Simulation summary

Formula, Space group, System, Functional, Surface energy [J/m2]
Sr4Ir2O9, P321, (10-12) face, r2SCAN, 0.9
BaCuH, P63/mmc, (10-12) surface, r2SCAN, 0.4